a free-standing (101) film of 8 cation layers cut from polar orthorhombic (Pca21) ZrO2, polar axis c, at +1.5% biaxial strain, with 1 × (OH⁻ added on the positive face and H⁺ added on the negative face) per 38 Å² cell
functional: HSE06 on r2SCAN+rVV10 geometries
remark: not checked against measurements; sensitive to the arrangement of H; the k-mesh can miss a band edge
ionisation energy of the positively polarised face: 7.71 eV
ionisation potential at the negatively polarised face: 6.04 eV
EA of the positively polarized surface: 3.28 eV
Eea (negatively polarised face): 1.61 eV
calculated energy gap (counting any surface states): 4.4 eV

freestanding (010)-oriented monoclinic Hf0.5Zr0.5O2 (P21/c) thin film with a thickness of 6 cation layers, cations ordered in alternating Hf and Zr planes, 1 HCl per surface, in-plane cell area 27 Å²
functional: one-shot HSE06 on r2SCAN+rVV10 orbitals and geometries
remark: not checked against measurements; sensitive to the arrangement of H; the k-mesh can miss a band edge
surface ionization potential on the side where the vacuum level lies higher: 8.69 eV
IE (lower-E_vac face): 8.65 eV
E_vac − E_CBM at the surface with the higher vacuum level: 3.52 eV
electron affinity Eea of the termination with the lower vacuum energy: 3.48 eV
calculated energy gap (counting any surface states): 5.2 eV

freestanding (100)-oriented monoclinic HfO2 (P21/c) thin film with a thickness of 6 cation layers, H2O uptake: 1 per 27 Å² per face
functional: HSE06 on r2SCAN+rVV10 geometries
remark: this method missed its lab check; sensitive to the arrangement of H; the k-mesh can miss a band edge
average bulk-referenced IP of the two surfaces: 7.70 eV